r²SCAN gives Ba5Nb2O9(O2) (space group C2/c) a strongest infrared line wavenumber of 283 cm⁻¹, an intensity of the strongest infrared line of 1904 km/mol, a total IR intensity of 15405 km/mol and a highest polar LO phonon frequency of 799 cm⁻¹. r²SCAN gives ilmenite-type ZnTiO3 (space group R-3) a strongest infrared line wavenumber of 285 cm⁻¹, an intensity of the strongest infrared line of 1760 km/mol, a total IR intensity of 6013 km/mol and a highest polar LO phonon frequency of 765 cm⁻¹. r²SCAN gives wurtzite GaN a strongest infrared line wavenumber of 554 cm⁻¹, an intensity of the strongest infrared line of 1158 km/mol, a total IR intensity of 1797 km/mol and a highest polar LO phonon frequency of 739 cm⁻¹. Measurements on GaN (P63mc) find a zone-centre LO phonon of 746 cm⁻¹ (wurtzite, E1 (E perpendicular to c)). r2SCAN+rVV10 and r2SCAN gives Ca3Sb2 (space group Pnma) a strongest infrared line wavenumber of 164 cm⁻¹, an intensity of the strongest infrared line of 423 km/mol, a total IR intensity of 1514 km/mol and a highest polar LO phonon frequency of 227 cm⁻¹.